| Formula | Space group | System | Theory | Remark | Result |
|---|---|---|---|---|---|
| free-standing 2H-MoSe2 monolayer with an adsorbed Pt atom | - | - | r2SCAN+rVV10 | - | most stable charge state for EF at midgap 0.00 e |
| Ge-Si bond breaking by acid hydrolysis (H3O⁺, aqueous) in the Ge(SiH3)(OH)2-SiH3 cluster model of SiGe | - | 3 further explicit waters, etchant at 1 mol/L, an alternative to the lowest path found, dissociative path | r2SCAN-D4/SMD//B3LYP-D4 | this method missed its lab check; rough, as a constrained structure stands in for a saddle; probably too high, as the hydronium must stay beside the bond; ωB97M-V's barriers for Ge and SiGe are far above those from measured etch rates | free energy of activation ΔG_act (25 °C, max. rise from reactants or any prior minimum) 182.1 kJ/mol |
| gaseous InH2(OSiMe3) | - | name: dihydrido(trimethylsiloxo)indium | ωB97M-V//ωB97X-D3(BJ) | - | C 2p character of the orbital vacated on vertical ionization 42 %; O 2p character of the orbital vacated on vertical ionization 37 %; H 1s character of the orbital vacated on vertical ionization 9 %; Si 3p character of the orbital vacated on vertical ionization 4 %; portion of the vertically ionised orbital falling outside the shells occupied in the free atoms 4 %; √⟨r²⟩ of the orbital emptied upon vertical ionization 2.1 Å |
| polar orthorhombic (Pca21) ZrO2 with Ti on 6.25% of the cation sites | - | (001) film at -3% biaxial strain, one quasi-random Zr30Ti2O64 cell, single domain, axis 1 the long one and 3 along the polarization as counted from fluorite | r2SCAN+rVV10 | not checked against measurements | C11 470 GPa; C22 382 GPa; C33 411 GPa; C23 158 GPa; C13 143 GPa; C12 216 GPa |
| hydrogenated amorphous silicon nitride (SiN:H) with 20% H (modelled as Si44N62H26) | - | reaction Si-N + CH3OH → Si-OCH3 + H-N of one molecule with one Si-N bond, at one 1.79 Å bond picked for a low transition state and for a low product, with the attacked Si bonded to 1 H and 3 N, and the leaving N to 1 H and 2 Si at angles of 109° and 136° to the bond | r2SCAN+rVV10 | this method missed its lab check on reaction energies; the glass is a bond-switching model; the molecule falls apart with next to no barrier; includes a lasting rearrangement of the glass | overall reaction energy from the free gas molecule and guest-free glass to the product (negative if downhill) -1.31 eV |
| scission of SiHI2* into SiHI* and I* on the (011) face of PtSi terminated by Si (axes b < a < c) | - | - | rev-vdW-DF2 | this method missed its lab check; the saddle has no imaginary mode on a rigid slab | activation energy (Ea) relative to the adsorbed reactant state 0.15 eV |
| Ru | P63/mmc | in uniaxial strain normal to (11-20), lateral lattice held | DFT-PBEsol | past the first instability in r2SCAN | σ_true (tension, ε = 12%) 42.4 GPa; σ_true (tension, ε = 15%) 45.6 GPa; σ_true (tension, ε = 18%) 46.8 GPa; σ_true (tension, ε = 21%) 46.6 GPa; σ_true (tension, ε = 24%) 45.2 GPa |
| gas-phase dissociative ionization e⁻ + BMe2I → BMeI + CH3⁺ + 2 e⁻ | - | - | B2GP-PLYP-D3(BJ)//ωB97X-D3(BJ) | not checked against measurements | 0 K thermochemical limit for the reaction 14.13 eV |